Crystal & Case & Functional & Remark & Result \\
\hline
methylated amorphous SiO2 (a model of SiOCH), with 2.8 Si-CH3 and 1.4 OH per nm² & reaction O-H* + Cu(dmap)2 → O-Cu(dmap)* + Hdmap (Cu(dmap)2 = bis(1-dimethylamino-2-propoxo)copper) at a full inhibitor layer of (dimethylamino)trimethylsilane (bound by SiMe3(NMe2) + H* → SiC3H9* + C2H7N; 0.7 per nm²), 1.45 nm² cell & r2SCAN+rVV10 & one patch of a glass that a learned potential made; the slab may have a lower form & d$_{short}$(H-O) of the reacting pairs at the TS 1.06 Å; longer forming-or-breaking H-O distance at the TS 1.42 Å; d$_{short}$(Cu-O) of the reacting pairs at the TS 2.13 Å; longer forming-or-breaking Cu-O distance at the TS 2.37 Å; reacting Cu-N distance at the transition state 2.05 Å \\
amorphous Al$_2$O$_3$ surface with an OH density of 7.2 nm⁻² & reaction O-H* + MoO2(acac)2 → O-MoO2(acac)* + Hacac (MoO2(acac)2 = bis(acetylacetonato)dioxomolybdenum) at a full inhibitor layer of aniline (bound by aniline + OH* → C6H6N* + H2O; 4.5 per nm²), less one molecule per cell,, 1.11 nm² cell & r2SCAN+rVV10 & one patch of a glass that a learned potential made; the slab has a lower form & d$_{short}$(H-O) of the reacting pairs at the TS 1.14 Å; longer forming-or-breaking H-O distance at the TS 1.31 Å; shortest of the 3 reacting Mo–O distances at the transition state 1.94 Å; reacting Mo-O distance at the transition state, longest of 3 2.92 Å \\
NH$_2$/H-terminated Si(100)-(2×1) (one of each per dimer, all NH$_2$ on the same side of the dimer row) & reaction N-H* + MoO2Cl2 → N-MoOCl2(OH)* at a full inhibitor layer of butanethiol (bound by BuSH + NH2* → C4H9S* + NH3; 3.4 per nm²), less one molecule per cell,, 1.18 nm² cell & r2SCAN+rVV10 & - & reacting H-O distance at the transition state 1.08 Å; reacting Mo-N distance at the transition state 2.26 Å; reacting N-H distance at the transition state 1.53 Å \\
disordered RuO$_2$/Ru(0001) with 3.8 OH nm⁻², a stand-in for ruthenium's native oxide & reaction Ru(EtCp)2 → C14H17Ru* + H* (by C-H scission; Ru(EtCp)2 = bis(ethylcyclopentadienyl)ruthenium) at a full inhibitor layer of bis(dimethylamino)dimethylsilane (bound by SiMe2(NMe2)2 + H* → SiC4H12N* + C2H7N; 1.9 per nm²), 1.57 nm² cell & r2SCAN+rVV10 & an unconfirmed saddle; one patch of a glass that a learned potential made & reacting H-O distance at the transition state 1.12 Å; reacting C-H distance at the transition state 1.52 Å; reacting C-Ru distance at the transition state 3.34 Å \\
bare Ru(0001) & reaction [C4H6O2]H* + RuO4 → [C4H6O2]ORuO2(OH)* at a full inhibitor layer of butanoic acid (bound by nPrCOOH → C4H7O2* + ½ H2; 6.3 per nm²), 1.57 nm² cell & r2SCAN+rVV10 & an unconfirmed saddle & reacting H-O distance at the transition state 1.07 Å; reacting C-O distance at the transition state 2.20 Å; reacting C-H distance at the transition state 1.60 Å \\
Cu$_2$O(100) slab with 5.6 bridge-bonded OH per nm² (native Cu oxide model) & reaction Ru(EtCp)2 → C14H17Ru* + H* (by C-H scission, and then H2O leaves to the gas; Ru(EtCp)2 = bis(ethylcyclopentadienyl)ruthenium) at a full inhibitor layer of 3-hexyne (bound by hexyne + H* → C6H11*; 2.8 per nm²), less one molecule per cell,, 1.43 nm² cell & r2SCAN+rVV10 & - & reacting H-O distance at the transition state 1.23 Å; reacting C-Cu distance at the transition state 1.94 Å; reacting C-H distance at the transition state 1.44 Å; reacting O-Cu distance at the transition state 2.71 Å \\
amorphous HfO$_2$ surface with an OH density of 6.7 nm⁻² & reaction O-H* + HfCp(OMe)3 → O-Hf(C5H5)(OMe)2* + MeOH (HfCp(OMe)3 = (cyclopentadienyl)trimethoxohafnium) at a full inhibitor layer of butanethiol (bound by BuSH + OH* → C4H9S* + H2O; 3.3 per nm²), 1.19 nm² cell & r2SCAN+rVV10 & a surface atom is drawn up, over an unknown barrier; an unconfirmed saddle; one patch of a glass that a learned potential made & d$_{short}$(H-O) of the reacting pairs at the TS 1.21 Å; longer forming-or-breaking H-O distance at the TS 1.21 Å; d$_{short}$(Hf-O) of the reacting pairs at the TS 2.22 Å; longer forming-or-breaking Hf-O distance at the TS 2.23 Å \\
W (110), bare & reaction [C6H5N]H* + HfCp(OMe)3 → [C6H5N]Hf(C5H5)(OMe)2* + MeOH (HfCp(OMe)3 = (cyclopentadienyl)trimethoxohafnium) at a full inhibitor layer of aniline (bound by aniline → C6H6N* + ½ H2; 2.7 per nm²), 1.48 nm² cell & r2SCAN+rVV10 & - & reacting H-O distance at the transition state 1.13 Å; reacting Hf-N distance at the transition state 2.33 Å; reacting N-H distance at the transition state 1.40 Å; reacting Hf-O distance at the transition state 2.23 Å \\